DFT results

crystal	symmetry	case	theory	remark	result
diamond cubic Si	Fd-3m	interstitial W, neutral, 1e20 defects/cm³	HSE06 (partly with r2SCAN force constants) + T-matrix and Boltzmann transport	the same calculation in r2SCAN missed its lab check; from a small supercell, whose images affect the defect strongly	mean phonon-defect scattering rate from the force-constant change alone (1 THz) 0.034 ns⁻¹; mean phonon-defect scattering rate from the force-constant change alone (1.5 THz) 0.21 ns⁻¹; mean phonon-defect scattering rate from the force-constant change alone (2 THz) 0.96 ns⁻¹; mean phonon-defect scattering rate from the force-constant change alone (3 THz) 27 ns⁻¹; mean phonon-defect scattering rate from the force-constant change alone (4 THz) 160 ns⁻¹; mean phonon-defect scattering rate from the force-constant change alone (6 THz) 160 ns⁻¹
gaseous ZrCl2(OEt)	-	name: dichloro(ethoxo)zirconium	CCSD(T)//ωB97X-D3(BJ)	not checked against measurements	vertical ionization energy 7.30 eV; adiabatic ionization energy 7.08 eV; vertical electron affinity 0.95 eV; adiabatic electron affinity 1.02 eV; anion vertical detachment energy 1.07 eV
hydroxylated monoclinic ZrO₂(1̄11) surface (4.5 bridging OH/nm²)	-	surface Zr atom (bonded to 6 O, and to O of the adsorbate; 1.6 Å below the adsorbate-free surface's top heavy atom) beside the adsorbed product of the step OH* + MeSO3H → O3SMe* + H2O, 0.75 nm⁻² coverage	r2SCAN ΔSCF on r2SCAN+rVV10 geometries	its lab check passed, but had no case like this; the product may have lower forms; less sure for a transition metal in a compound	core-level Zr 3d5/2 binding-energy shift (relative to the substrate's own line) -0.26 eV; initial-state part of the Zr 3d5/2 shift (relative to the substrate's own line) -0.39 eV; final-state (screening) part of the Zr 3d5/2 shift (relative to the substrate's own line) 0.13 eV
an O vacancy in amorphous In-Ga oxide (In:Ga = 2:1)	-	180-atom sample no. 7, Fermi level at the conduction band minimum, against ½O2	HSE06 (relaxed in HSE06)	a learned potential made the glass; not checked against measurements; corrected for the glass's own relaxation	lowest formation energy plus long-range migration barrier (charge +2) 2.77 eV